Computed values

r2SCAN+rVV10 run on spinel CdSc₂Se₄, 600 K finished: median mean free path (MFP) of heat-conducting phonons = 42 nm, median heat-carrier speed = 2.1 km/s, κ-weighted median phonon relaxation time = 16 ps
r²SCAN run on Li4SeO5 [C2/c], at 300 K finished: median mean free path (MFP) of heat-conducting phonons = 45 nm, median heat-carrier speed = 3.9 km/s, κ-weighted median phonon relaxation time = 10 ps